Computed values

* Hf₂Nb₂Zn in I4/mmm, tetragonal, (101)-oriented surface, 9.8 Å thin film: MS-B86bl work function 3.3 eV
* CuAuO2 in P63/mmc, (10-10) surface, 7.7 Å film: HISS (remark: doubtful: this k-mesh is coarse for a metal) work function 6.6 eV
* Zr3Ru2Si4 in C2/m, (010) surface, 8.0 Å film: HSE12 work function 4.3 eV
* Sc₂ZrO in P6₃/mmc, hexagonal, (112̄0)-oriented surface, 4.7 Å thin film: r2SCAN work function 3.1 eV